Simulation summary

Task: estimate the r2SCAN result for Li2PaSbO6 in R-3, #148.
Answer: m_n* parallel to the (001) plane 30 m_e

Task: estimate the r2SCAN+rVV10 result for CsMgInAs2 in C2/m.
Answer: electron m* (∥ b) 0.11 m_e, conduction-band effective mass 18° off the bc-plane normal 0.28 m_e and effective electron mass at 18° to the c direction 0.33 m_e

Q: What does r2SCAN+rVV10 give for GeTeCl in P-1, #2?
A: The effective electron mass at 18° to the c direction is 0.066 m_e, the m_e* at 16° from b is 1.6 m_e and the conduction-band effective mass 18° off the bc-plane normal is 3.1 m_e.

Q: What does r2SCAN give for Cs4Mo5O15(P2O7) in C222_1, #20?
A: The electron effective mass m_e* along the c direction is 8.6 m_e, the a-axis electron effective mass is 15 m_e and the electron m* (∥ b) is 24 m_e.

Task: estimate the r2SCAN+U+rVV10 result for TlBiCoCl6 in P312.
Answer: m_n* parallel to the (001) plane 20 m_e and electron effective mass m_e* along the c direction 37 m_e

Task: estimate the r2SCAN+rVV10 result for C4H5N2SCl in Cmcm.
Answer: electron effective mass m_e* along the c direction 4.9 m_e, a-axis electron effective mass 5.4 m_e and electron m* (∥ b) 6.7 m_e

Task: estimate the r2SCAN result for Na4CuAgP2 in C2/m, #12.
Answer: effective electron mass at 5° to the c direction 0.13 m_e, conduction-band effective mass 5° off the bc-plane normal 0.90 m_e and electron m* (∥ b) 0.98 m_e

Q: What does r2SCAN give for BaAl2P2 in P21/c?
A: The electron effective mass along a direction 6° from the reciprocal axis c* is 0.53 m_e, the electron m* (∥ b) is 0.86 m_e and the electron m* at 6° relative to the a axis is 0.95 m_e.

Q: What does r2SCAN+rVV10 give for Rb3Au3Bi2 in R-3m, #166?
A: The m_n* parallel to the (001) plane is 0.20 m_e and the electron effective mass m_e* along the c direction is 1.4 m_e.

Q: What does r2SCAN give for RbCuAl(PO4)2 in P2_1/c, #14?
A: The a-axis electron effective mass is 20 m_e.

Q: What does r2SCAN+U give for KCrUO6 in P2_1/c, #14?
A: The electron m* (∥ b) is 16 m_e.

Q: What does r2SCAN give for Ba2SnIr3O12 in C2, #5?
A: The electron effective mass along a direction 20° from the reciprocal axis c* is 1.5 m_e, the electron m* (∥ b) is 3.1 m_e and the electron effective mass along [10−1] is 18 m_e.

Q: What does r2SCAN give for Na3AgHf2Se6 in C2/m, #12?
A: The electron m* (∥ b) is 0.64 m_e, the effective mass m_n* for electrons 18° away from [101] is 0.68 m_e and the effective mass m_n* for electrons 14° away from [10−1] is 1.6 m_e.

Q: What does r2SCAN give for PuBrF2 in Cmcm, #63?
A: The electron m* (∥ b) is 9.2 m_e and the a-axis electron effective mass is 21 m_e.

Task: estimate the r2SCAN+rVV10 result for PaS2Br2 in C2/m, #12.
Answer: electron m* (∥ b) 2.0 m_e, a-axis electron effective mass 2.4 m_e and effective mass of electrons along the ab-plane normal 7.9 m_e

Task: estimate the r2SCAN+rVV10 result for SrSbS3 in C2/m, #12.
Answer: electron m* (∥ b) 0.055 m_e, a-axis electron effective mass 2.1 m_e and effective mass of electrons along the ab-plane normal 3.4 m_e

Task: estimate the r2SCAN+rVV10 result for Cs3AtCl2 in P-3m1, #164.
Answer: m_n* parallel to the (001) plane 0.38 m_e and electron effective mass m_e* along the c direction 0.37 m_e

Task: estimate the r2SCAN+rVV10 result for In6SnTe10 in C2, #5.
Answer: electron m* (∥ b) 0.31 m_e, effective mass m_n* for electrons 12° away from [101] 0.47 m_e and effective electron mass at 23° to the c direction 1.3 m_e

Task: estimate the r2SCAN+rVV10 result for Rb2TiI4F2 in C2/m, #12.
Answer: electron m* (∥ b) 1.1 m_e and effective mass m_n* for electrons 23° away from [101] 3.7 m_e

Task: estimate the r2SCAN result for Mg3Mo2O8(SeO3) in P-1, #2.
Answer: effective mass m_n* for electrons 22° away from [1−10] 5.0 m_e, effective mass m_n* for electrons 13° away from [10−1] 6.8 m_e and effective mass m_n* for electrons 9° away from [110] 20 m_e

Task: estimate the r2SCAN+rVV10 result for C13H8Br3NO in P-1.
Answer: electron m* at 7° relative to the a axis 4.0 m_e, electron effective mass at 10° from the normal to the ac plane 14 m_e and electron effective mass along a direction 5° from the reciprocal axis c* 40 m_e

Q: What does r2SCAN+rVV10 give for HgZnSe2 in R3m, #160?
A: The m_n* parallel to the (001) plane is 0.038 m_e and the electron effective mass m_e* along the c direction is 0.065 m_e.

Task: estimate the r2SCAN+rVV10 result for LiCaAcSe3 in P2_1/m, #11.
Answer: electron m* (∥ b) 0.34 m_e, electron m* at 4° relative to the a axis 0.37 m_e and electron effective mass along a direction 4° from the reciprocal axis c* 4.3 m_e

Task: estimate the r2SCAN+U result for BiCrSbO6 in P4_2nm, #102.
Answer: m_n* parallel to the (001) plane 0.48 m_e and electron effective mass m_e* along the c direction 1.5 m_e